Computed values

HSE06 run on cubic Y2O3 in Ia-3, Si on Y's site next to interstitial H, charge +1, spin 1/2, on the Y site with 6 O at a mean 2.28 Å, about C1 symmetry, nucleus: Y with 6 O at 2.22 to 2.34 Å, 3.57 Å from the atom with the most spin (remark: this charge is never the stable one; the isotropic part lacks core polarization) finished: isotropic ⁸⁹Y hyperfine coupling a = -7.88 MHz, axial ⁸⁹Y hyperfine coupling b (A∥ = a + 2b) = -0.63 MHz